Simulation summary

Q: What does DFT-PBEsol give for Cu migration by the interstitial mechanism in 3C-SiC [F-43m] (path: the lowest for long-range travel, charge +1) (remark: not checked against measurements)?
A: The minimum eigenvalue of ΔPij = Pij(saddle) − ⟨Pij(ground state)⟩, averaged over orientations, P being the elastic dipole tensor (positive for expansion) is -4.2 eV, the intermediate principal component of the activation elastic dipole, saddle point minus orientation-averaged ground state (positive if it expands the crystal) is 5.7 eV and the max. principal value of the migration dipole tensor, transition state minus orientational average of the ground state (> 0 for expansion) is 5.7 eV.